DFT results

| Formula | Space group | System | Theory | Metastable (-2/-3) CTL above the VBM [eV] |
|---|---|---|---|---|
| monoclinic HfO2 | P21/c | Ba on Hf's site next to Sn on Hf's site | r2SCAN | 4.44 |